DFT results

With r²SCAN, we obtain for orthorhombic BaCu2Ge (#59) a phonon-limited electrical resistivity at 300 K in the lowest-resistivity direction of 19.61 μΩ-cm.
Calculations on Mg7Ga (Fm-3m) with r²SCAN yield a phonon-limited electrical resistivity at 300 K in the lowest-resistivity direction of 7.34 μΩ-cm.
With r²SCAN, we obtain for MgGa2 (Pbam) a phonon-limited electrical resistivity at 300 K in the lowest-resistivity direction of 14.74 μΩ-cm.
Calculations on tetragonal CaRh2Si2 (#139) with r²SCAN yield a phonon-limited electrical resistivity at 300 K in the lowest-resistivity direction of 8.04 μΩ-cm.
Calculations on tetragonal MnCoAl2 (#139) with PBEsol yield a phonon-limited electrical resistivity at 300 K in the lowest-resistivity direction of 25.40 μΩ-cm, a magnitude of the mean phonon-limited current spin polarization of 0.00 % and a maximum spin polarization of the phonon-limited current over all directions of 0.00 %.
Calculations on orthorhombic Li4Sm3Ge4 (#71) with r²SCAN yield a phonon-limited electrical resistivity at 300 K in the lowest-resistivity direction of 26.02 μΩ-cm.
With r²SCAN, we obtain for cubic BaCd (#221) (spin-orbit: if heavy) a phonon-limited electrical resistivity at 300 K in the lowest-resistivity direction of 26.56 μΩ-cm, a resistivity anisotropy ρ_max/ρ_min of 1.00, an electrical resistivity due to phonon scattering at 77 K in the Ziman approximation, using r2SCAN with any correction for spin-orbit interaction of 6.20 μΩ-cm, a temperature coefficient of the phonon-limited resistivity at 300 K (r2SCAN, with any spin-orbit correction) of 0.338 % per K, an electron Drude lifetime τD at T = 300 K from r2SCAN, with spin–orbit correction if any of 8.7 fs and a plasma frequency (r2SCAN, with any SOC correction) of 4.60 eV.
With PBEsol, we obtain for orthorhombic BaPd2In (#59) a phonon-limited electrical resistivity at 300 K in the lowest-resistivity direction of 8.70 μΩ-cm, a resistivity anisotropy ρ_max/ρ_min of 5.48, an electron-phonon resistivity at 77 K in the Ziman approximation of 3.08 μΩ-cm, a temperature coefficient of the phonon-limited resistivity at 300 K of 0.343 % per K, a Drude transport lifetime τtr at T = 300 K of 18.8 fs and a PBEsol plasma energy of 4.24 eV.
Calculations on Sr2CaGe2N2 (P21/m) with r²SCAN yield a phonon-limited electrical resistivity at 300 K in the lowest-resistivity direction of 11.01 μΩ-cm.
With PBEsol, we obtain for orthorhombic Sc5Ni2Al3 (#63) a phonon-limited electrical resistivity at 300 K in the lowest-resistivity direction of 74.03 μΩ-cm, a resistivity anisotropy ρ_max/ρ_min of 1.66, an electron-phonon resistivity at 77 K in the Ziman approximation of 14.35 μΩ-cm, a temperature coefficient of the phonon-limited resistivity at 300 K of 0.366 % per K, a Drude transport lifetime τtr at T = 300 K of 12.0 fs and a PBEsol plasma energy of 2.11 eV.
Calculations on rock-salt LaO (Fm-3m) with PBEsol yield a phonon-limited electrical resistivity at 300 K in the lowest-resistivity direction of 15.23 μΩ-cm, a resistivity anisotropy ρ_max/ρ_min of 1.00, an electron-phonon resistivity at 77 K in the Ziman approximation of 1.96 μΩ-cm, a temperature coefficient of the phonon-limited resistivity at 300 K of 0.384 % per K, a Drude transport lifetime τtr at T = 300 K of 7.1 fs and a PBEsol plasma energy of 6.72 eV.
With r²SCAN, we obtain for tetragonal Ag5Zn4 (#139) a phonon-limited electrical resistivity at 300 K in the lowest-resistivity direction of 6.01 μΩ-cm.
With PBEsol, we obtain for Sc6Se2S (P21/c) a phonon-limited electrical resistivity at 300 K in the lowest-resistivity direction of 131.66 μΩ-cm, a resistivity anisotropy ρ_max/ρ_min of 1.44, an electron-phonon resistivity at 77 K in the Ziman approximation of 25.20 μΩ-cm, a temperature coefficient of the phonon-limited resistivity at 300 K of 0.362 % per K, a Drude transport lifetime τtr at T = 300 K of 10.5 fs and a PBEsol plasma energy of 1.75 eV.
Calculations on A15 V3As with PBEsol yield a phonon-limited electrical resistivity at 300 K in the lowest-resistivity direction of 60.66 μΩ-cm, a resistivity anisotropy ρ_max/ρ_min of 1.00, an electron-phonon resistivity at 77 K in the Ziman approximation of 4.59 μΩ-cm, a temperature coefficient of the phonon-limited resistivity at 300 K of 0.406 % per K, a Drude transport lifetime τtr at T = 300 K of 14.5 fs and a PBEsol plasma energy of 2.36 eV.
Calculations on trigonal Sn2Te3 (#164) with PBEsol yield a phonon-limited electrical resistivity at 300 K in the lowest-resistivity direction of 28.77 μΩ-cm, a resistivity anisotropy ρ_max/ρ_min of 1.43, an electron-phonon resistivity at 77 K in the Ziman approximation of 8.09 μΩ-cm, a temperature coefficient of the phonon-limited resistivity at 300 K of 0.340 % per K, a Drude transport lifetime τtr at T = 300 K of 7.2 fs and a PBEsol plasma energy of 4.33 eV.
Calculations on hexagonal Nb2VB6 (#191) with PBEsol yield a phonon-limited electrical resistivity at 300 K in the lowest-resistivity direction of 9.44 μΩ-cm, a resistivity anisotropy ρ_max/ρ_min of 1.35, an electron-phonon resistivity at 77 K in the Ziman approximation of 0.68 μΩ-cm, a temperature coefficient of the phonon-limited resistivity at 300 K of 0.462 % per K, a Drude transport lifetime τtr at T = 300 K of 10.9 fs and a PBEsol plasma energy of 6.60 eV.